We ran PET-OMat-S+D3(BJ) (machine-learned potential) on Al5InAsSb5 [#156] (at 1.5 GPa) and found that its softest optical mode frequency at q = 0 (negative if unstable) is 28.59 cm^-1.
When CdCu2SiSSe3 [#8] is calculated with PBE0, the softest optical mode frequency at q = 0 (negative if unstable) is 52.50 cm^-1.
When ZnMnIn2F6 [#225] (+2% biaxial strain in the (110) plane) is calculated with DFT (PBEsol), the softest optical mode frequency at q = 0 (negative if unstable) is -29.69 cm^-1.
When Bi3Pb2Zn2As [#5] is calculated with DFT (r2SCAN), the softest optical mode frequency at q = 0 (negative if unstable) is 28.24 cm^-1.
We ran PET-OMat-S (machine-learned potential) on InAgAu [#216] and found that its softest optical mode frequency at q = 0 (negative if unstable) is 95.80 cm^-1.
We ran DFT (r2SCAN) on Al2In3AsSb4 [#160] and found that its softest optical mode frequency at q = 0 (negative if unstable) is 29.48 cm^-1.
We ran hybrid DFT (HSE06) on GaTa2C MAX phase [#194] (-1.2% uniaxial strain along [1-100]) and found that its softest optical mode frequency at q = 0 (negative if unstable) is 63.72 cm^-1.
We ran DFT (PBEsol) on Cu2HgSnS2Te2 [Fmm2] and found that its softest optical mode frequency at q = 0 (negative if unstable) is 32.71 cm^-1.
When WTaSi2C4 [#156] is calculated with DFT (PBEsol), the softest optical mode frequency at q = 0 (negative if unstable) is 72.71 cm^-1.
When LiBSnO4 [#82] is calculated with DFT (PBEsol), the softest optical mode frequency at q = 0 (negative if unstable) is 189.8 cm^-1, the average high-frequency dielectric constant is 3.442, the zero-frequency electronic refractive index (directional average) is 1.855 and the birefringence (ne − no) is 0.028.
When CaBaLi2As2 [#164] (on the lattice of Li2BaCaP2) is calculated with PBE0, the softest optical mode frequency at q = 0 (negative if unstable) is 85.94 cm^-1.
We ran DFT (r2SCAN) on indium orthoniobate (InNbO4) [#30] and found that its softest optical mode frequency at q = 0 (negative if unstable) is 128.1 cm^-1, its average high-frequency dielectric constant is 4.822 and its zero-frequency electronic refractive index (directional average) is 2.196.
We ran DFT (r2SCAN) on BaAuGa3 [I4mm] and found that its softest optical mode frequency at q = 0 (negative if unstable) is 68.32 cm^-1.
When Pb2CdSe3 [#164] (on the lattice of MgPb2Se3) is calculated with hybrid DFT (HSE06), the softest optical mode frequency at q = 0 (negative if unstable) is 49.65 cm^-1.
When In3Al2PAs4 [R3m] is calculated with DFT (PBEsol), the softest optical mode frequency at q = 0 (negative if unstable) is 33.70 cm^-1.
We ran hybrid DFT (HSE06) on MgBaTe2 [#166] and found that its softest optical mode frequency at q = 0 (negative if unstable) is 79.71 cm^-1.
We ran PET-OMat-S (machine-learned potential) on Zr3Ti3Ge2Si [P-62m] and found that its softest optical mode frequency at q = 0 (negative if unstable) is 136.0 cm^-1.
When VB2 [R-3m] (+1.6% uniaxial strain along [0001]) is calculated with hybrid DFT (HSE06), the softest optical mode frequency at q = 0 (negative if unstable) is 281.6 cm^-1.
When Pt3RhCa2 [#166] is calculated with DFT (PBEsol), the softest optical mode frequency at q = 0 (negative if unstable) is 78.89 cm^-1.
We ran hybrid DFT (HSE06) on CuPtScMg [#216] and found that its softest optical mode frequency at q = 0 (negative if unstable) is 87.14 cm^-1.
When NbPt2 [Immm] is calculated with hybrid DFT (HSE06), the softest optical mode frequency at q = 0 (negative if unstable) is 107.8 cm^-1.
We ran PET-OMat-S (machine-learned potential) on InAu2Y3 [#123] (-2% biaxial strain in the (100) plane) and found that its softest optical mode frequency at q = 0 (negative if unstable) is 45.62 cm^-1.
When Ga3CuP2Te2 [#115] is calculated with DFT (r2SCAN), the softest optical mode frequency at q = 0 (negative if unstable) is 50.85 cm^-1.
We ran DFT (PBEsol) on Au2RbCs3P2 [#6] and found that its softest optical mode frequency at q = 0 (negative if unstable) is 32.66 cm^-1.
When TaZrZn [#67] is calculated with PET-OMAD-S (machine-learned potential), the softest optical mode frequency at q = 0 (negative if unstable) is 43.90 cm^-1.
We ran PET-OMAD-S (machine-learned potential) on NbTaZr2O8F2 [#3] (+2.25% biaxial strain in the (001) plane) and found that its softest optical mode frequency at q = 0 (negative if unstable) is 97.11 cm^-1.
We ran hybrid DFT (HSE06) on Cd2Pb2S3Te [#8] (+1.6% uniaxial strain along [010]) and found that its softest optical mode frequency at q = 0 (negative if unstable) is -50.73 cm^-1.
When TaNb2Cr2Mo [Cmmm] (-2.4% biaxial strain in the (010) plane) is calculated with DFT (r2SCAN), the softest optical mode frequency at q = 0 (negative if unstable) is 78.79 cm^-1.
We ran AM05 on AgScO [#129] and found that its softest optical mode frequency at q = 0 (negative if unstable) is 62.88 cm^-1.
We ran DFT (PBEsol) on MoRb2Cl4Br2 [#139] and found that its softest optical mode frequency at q = 0 (negative if unstable) is 25.61 cm^-1.
We ran DFT (PBEsol) on Al9LaSc2 [#166] and found that its softest optical mode frequency at q = 0 (negative if unstable) is 101.7 cm^-1, its basal-plane ρe-ph at 300 K is 28.89 μΩ cm, its phonon-induced electrical resistivity in the c direction at 300 K is 41.53 μΩ cm, its electron-phonon coupling constant λ is 0.352 and its electron mean free path λ (300 K) is 6.121 nm.
When NaBVO4 [I-4] is calculated with hybrid DFT (HSE06), the softest optical mode frequency at q = 0 (negative if unstable) is 131.3 cm^-1.